At the transition-state theory on rev-vdW-DF2//r2SCAN+rVV10 level, tricarbonyl(trimethylenemethane)ruthenium adsorbed on a full inhibitor layer of octylphosphonic acid (bound by OctPO3H2 → PC8H18O3* + ½ H2; 5.0 per nm²) on clean TiN(100) (1.78 nm² cell, gas at 10 Pa) (remark: not checked against measurements; with estimated vibrations) shows a log10(equilibrium coverage) of the molecularly adsorbed species at 250 °C, as a fraction of sites and with reactions neglected of -11.5.
According to transition-state theory on r2SCAN+rVV10, tricarbonyl(cycloheptatriene)molybdenum adsorbed on bare c-TaN(100) (distorted) (1.54 nm² cell, gas at 10 Pa) (remark: not checked against measurements; a structure isn't fully relaxed; its electronic state is in doubt; the adsorbed molecule has a nearly broken bond; the ideal slab's distortion is peculiar to this cell) has a log10(equilibrium coverage) of the molecularly adsorbed species at 250 °C, as a fraction of sites and with reactions neglected of 0.0.
At the transition-state theory on r2SCAN+rVV10 level, the reaction [C4H4N]* + Hf(NMe2)4 → NMe2* + [C4H4N]Hf(NMe2)3 (Hf(NMe2)4 = tetrakis(dimethylamido)hafnium) at a full inhibitor layer of pyrrole (bound by pyrrole + OH* → C4H4N* + H2O; 3.3 per nm²), less one molecule per cell, on amorphous HfO₂ with 6.7 OH/nm² (1.19 nm² cell, gas at 10 Pa) (remark: not checked against measurements; from a constrained structure, not a true saddle; one patch of a glass that a learned potential made; the products lie above the transition state; with estimated vibrations) shows a log10 of the net turnover frequency in s⁻¹ at 150 °C, neglecting competing reactions of -1.4, a log10 of the net turnover frequency in s⁻¹ at 250 °C, neglecting competing reactions of -2.3 and a log10 of the net turnover frequency in s⁻¹ at 350 °C, neglecting competing reactions of -2.9.
At the optB88-vdW//r2SCAN+rVV10 level, the reaction [C2H5S2]* + Ru(tmm)(CO)3 → [C2H5S2]Ru(tmm)(CO)2* + CO (Ru(tmm)(CO)3 = tricarbonyl(trimethylenemethane)ruthenium) at a full inhibitor layer of 1,2-ethanedithiol (bound by ethanedithiol → C2H5S2* + ½ H2; 3.2 per nm²) on clean Ru(0001) (1.57 nm² cell) (remark: not checked against measurements) shows a reaction energy between isolated reactants and isolated products of 0.52 eV.
According to HSE06-D3(BJ)//r2SCAN+rVV10, tetrakis(dimethylamido)hafnium adsorbed on a full inhibitor layer of aniline (bound by aniline + OH* → C6H6N* + H2O; 3.3 per nm²) on (0001) facet of hexagonal La₂O₃ bearing 10.0 hydroxyl (OH) groups per square nanometer (1.20 nm² cell) (remark: not checked against measurements; the slab has a lower form; the surface has many forms, and lower ones may exist) has a non-dissociative adsorption energy (negative if bound) of -0.85 eV.
According to optB88-vdW//r2SCAN+rVV10, tricarbonyl(1,3-cyclohexadiene)ruthenium adsorbed on a full inhibitor layer of acetylacetone (enol) (bound by Hacac → C5H7O2* + ½ H2; 2.7 per nm²) on bare Cu(111) (1.48 nm² cell) (remark: not checked against measurements; the inhibitors move aside, over an unknown barrier) has a non-dissociative adsorption energy (negative if bound) of -0.49 eV.
At the HSE06-D3(BJ)//r2SCAN+rVV10 level, the reaction MoF6 → MoF5* + F* (opening one of the surface's Si-N bonds) on β-Si₃N₄(0001) with a mixed termination of Si-H at 6.0 nm⁻² and NH at 6.0 nm⁻² (1.50 nm² cell) (remark: r2SCAN+rVV10 missed its lab check on barriers; the path was followed in a higher electronic state) shows a ΔETS (vs. separated reactants) of 1.54 eV.
According to transition-state theory on HSE06-D3(BJ)//r2SCAN+rVV10, the reaction [C8H18O3P]H* + MoCl5 → [C8H18O3P]MoCl4* + HCl at a full inhibitor layer of octylphosphonic acid (bound by OctPO3H2 → OctPO3H2*; 4.5 per nm²) on amorphous Al₂O₃ with 7.2 OH/nm² (1.11 nm² cell, gas at 10 Pa) (remark: not checked against measurements; from a constrained structure, not a true saddle; one patch of a glass that a learned potential made; the reference layer relaxed to a lower form; the slab has a lower form; with estimated vibrations) has an activation energy for reaction out of the adsorbed state from the Arrhenius equation at 400 °C of 2.71 eV, a log10(k/s⁻¹) from the adsorbed state at 400 °C of -10.0 and a log10 of the reactive sticking coefficient at 400 °C of -23.8.
At the transition-state theory on r2SCAN+rVV10 level, the reaction [C4H10O3P]* + Ru(tmm)(CO)3 → [C4H10O3P]Ru(tmm)(CO)2* + CO (Ru(tmm)(CO)3 = tricarbonyl(trimethylenemethane)ruthenium) at a full inhibitor layer of butylphosphonic acid (bound by BuPO3H2 + OH* → PC4H10O3* + H2O; 4.7 per nm²) on amorphous Ta2O5 with 4.7 OH per nm² (1.27 nm² cell, gas at 10 Pa) (remark: not checked against measurements; one patch of a glass that a learned potential made; the separated products may be too high; the slab has a lower form; with estimated vibrations) shows an Arrhenius activation energy for desorption of the gaseous product at 250 °C of 0.10 eV, a log10(A_des / s⁻¹) for the gaseous product at 250 °C of 12.6 and a common logarithm of k_des in s⁻¹ for the volatile product at 250 °C of 11.6.
At the transition-state theory on optB88-vdW//r2SCAN+rVV10 level, the reaction OH* + Si(nBu)(OH)3 → C4H11O3Si* + H2O (Si(nBu)(OH)3 = butyltrihydroxysilane) on amorphous SiO₂ with 4.1 OH/nm² (1.45 nm² cell, gas at 10 Pa) (remark: r2SCAN+rVV10 missed its lab check on sticking probabilities; a higher saddle may lie on the way; one patch of a glass that a learned potential made; the adsorbed and transition states count from slightly different forms of the surface; the reference surface relaxed to a lower form; the slab has a lower form) shows a log10 of the net turnover frequency in s⁻¹ at 150 °C, neglecting competing reactions of -4.6, a log10 of the net turnover frequency in s⁻¹ at 250 °C, neglecting competing reactions of -3.1, a log10 of the net turnover frequency in s⁻¹ at 350 °C, neglecting competing reactions of -3.3 and a log10 of the net turnover frequency in s⁻¹ at 450 °C, neglecting competing reactions of -3.4.
According to transition-state theory on rev-vdW-DF2//r2SCAN+rVV10, the reaction Hf(NO3)4 → HfN4O12* (with its ring open) at a full inhibitor layer of aniline (bound by aniline → C6H6N* + ½ H2; 2.7 per nm²), less one molecule per cell, on bare W(110) (1.48 nm² cell, gas at 10 Pa) (remark: not checked against measurements; an upper limit; other bonds change too; with estimated vibrations) has a log10 of the net turnover frequency in s⁻¹ at 150 °C, neglecting competing reactions of 4.1, a log10 of the net turnover frequency in s⁻¹ at 250 °C, neglecting competing reactions of 4.0 and a log10 of the net turnover frequency in s⁻¹ at 350 °C, neglecting competing reactions of 4.0.
According to transition-state theory on rev-vdW-DF2//r2SCAN+rVV10, the reaction Si3H8 → SiH2(SiH3)* + SiH3* (opening one of the surface's Si-Si bonds) on Si(110), with one H on each top Si atom (1.25 nm² cell, gas at 10 Pa) (remark: this method missed its lab check on sticking probabilities; with estimated vibrations) has a log10 of the net turnover frequency in s⁻¹ at 150 °C, neglecting competing reactions of -31.0, a log10 of the net turnover frequency in s⁻¹ at 250 °C, neglecting competing reactions of -25.2, a log10 of the net turnover frequency in s⁻¹ at 350 °C, neglecting competing reactions of -21.2 and a log10 of the net turnover frequency in s⁻¹ at 450 °C, neglecting competing reactions of -18.8.
According to transition-state theory on HSE06-D3(BJ)//r2SCAN+rVV10, the reaction O-H* + Si(nPr)(OMe)3 → O-Si(nPr)(OMe)2* + MeOH (Si(nPr)(OMe)3 = trimethoxy(propyl)silane) on amorphous WO3 with 4.1 OH per nm² (a model of tungsten's native oxide) (1.46 nm² cell, gas at 10 Pa) (remark: r2SCAN+rVV10 missed its lab check on sticking probabilities; a higher saddle may lie on the way; an approximate top, which may be no true saddle; one patch of a glass that a learned potential made; with estimated vibrations) has an activation energy for reaction out of the adsorbed state from the Arrhenius equation at 250 °C of 0.72 eV, a log10(k/s⁻¹) from the adsorbed state at 250 °C of 4.3, a lg(k_rev/s⁻¹), T = 250 °C of 1.4 and a log10 of the reactive sticking coefficient at 250 °C of -4.9.
At the rev-vdW-DF2//r2SCAN+rVV10 level, the reaction C4H10N* → C4H9* + HN* at a full inhibitor layer of butylamine (bound by BuNH2 → C4H10N* + ½ H2; 5.9 per nm²) on clean Mo(110) (1.54 nm² cell) (remark: r2SCAN+rVV10 missed its lab check on layers' densities and losses; the products may lie far above their lowest places) shows a reaction energy ΔE, products in the adsorbed state of -0.39 eV.